Simulation summary

* gas-phase reaction e + WF₅(SH) → WF₄(SH) + F⁺ + 2e: PBE0-D3(BJ)//ωB97X-D3(BJ) (remark: not checked against measurements) thermodynamic threshold (T = 0 K) 21.53 eV
* gas-phase dissociative electron attachment e⁻ + AuMe(CO) → Au(CO) + CH3⁻: B2GP-PLYP-D3(BJ)//ωB97X-D3(BJ) (remark: not checked against measurements) thermodynamic threshold (T = 0 K) 3.54 eV
* dissociative electron attachment to gas-phase Co(SiH₃)(CO) producing Co(SiH₃)⁻ and CO: r²SCAN-D4//ωB97X-D3(BJ) (remark: not checked against measurements; a ground state's spin is unsure) thermodynamic threshold (T = 0 K) 0.76 eV
* the gas-phase dissociative electron attachment e⁻ + Sn(NHMe)4 → Sn(NHMe)3⁻ + NHMe: ωB97M-V//ωB97X-D3(BJ) (remark: not checked against measurements) thermodynamic threshold (T = 0 K) 0.69 eV
* gas-phase dissociative ionization e⁻ + CH2=CMeCOOMe → CH3C(CH2)C(O)OCH2 + H⁺ + 2 e⁻, parent molecule: methyl methacrylate: CCSD(T)//ωB97X-D3(BJ) (remark: a structure keeps a stray imaginary mode) thermodynamic threshold (T = 0 K) 17.81 eV
* gas-phase ion-pair formation e⁻ + Al(OEt) → Al⁺ + OEt⁻ + e⁻: ωB97M-V//ωB97X-D3(BJ) (remark: not checked against measurements) thermodynamic threshold (T = 0 K) 9.15 eV
* the gas-phase dissociative ionization e⁻ + SiF3(NiPr2) → SiF2(NiPr2) + F⁺ + 2 e⁻: r²SCAN-D4//ωB97X-D3(BJ) (remark: not checked against measurements) thermodynamic threshold (T = 0 K) 24.35 eV
* electron-induced heterolytic cleavage PbOCl → PbO⁺ + Cl⁻ in the gas phase: ωB97M-V//ωB97X-D3(BJ) (remark: not checked against measurements) thermodynamic threshold (T = 0 K) 7.44 eV
* the gas-phase dissociative ionization e⁻ + Ti(OEt)4 → Ti(OEt)3⁺ + OEt + 2 e⁻: ωB97M-V//ωB97X-D3(BJ) (remark: not checked against measurements; a structure keeps a stray imaginary mode) thermodynamic threshold (T = 0 K) 10.44 eV
* electron-impact dissociative attachment of RhO₃ gas forming RhO₂ and O⁻: PBE0-D3(BJ)//ωB97X-D3(BJ) (remark: not checked against measurements; the double hybrid and the other functionals disagree) thermodynamic threshold (T = 0 K) 1.74 eV
* gas-phase dissociative electron attachment e⁻ + Se(NH2)(NEtMe) → Se(NEtMe)⁻ + NH2: B2GP-PLYP-D3(BJ)//ωB97X-D3(BJ) (remark: not checked against measurements) thermodynamic threshold (T = 0 K) 0.72 eV
* gas-phase electron–SbI₂ collision process yielding the SbI⁺ fragment ion, a neutral I atom and 2 free electrons: B2GP-PLYP-D3(BJ)//ωB97X-D3(BJ) (remark: not checked against measurements) thermodynamic threshold (T = 0 K) 9.99 eV
* gas-phase ion-pair formation e⁻ + SiMe2(OMe)2 → SiMe2(OMe)⁺ + OCH3⁻ + e⁻: CCSD(T)//ωB97X-D3(BJ) (remark: not checked against measurements) thermodynamic threshold (T = 0 K) 9.73 eV
* gas-phase dissociative electron attachment e⁻ + InCl3(NMe3) → InCl2(NMe3) + Cl⁻: B2GP-PLYP-D3(BJ)//ωB97X-D3(BJ) (remark: not checked against measurements) thermodynamic threshold (T = 0 K) 0.55 eV
* dissociative electron attachment to gas-phase LaCl₂(NCO) producing LaCl₂⁻ and NCO: B2GP-PLYP-D3(BJ)//ωB97X-D3(BJ) (remark: not checked against measurements) thermodynamic threshold (T = 0 K) 4.04 eV
* gas-phase ion-pair formation e⁻ + RhCp(OH2) → Rh(OH2)⁺ + Cp⁻ + e⁻: ωB97M-V//ωB97X-D3(BJ) (remark: not checked against measurements; a structure keeps a stray imaginary mode) thermodynamic threshold (T = 0 K) 7.70 eV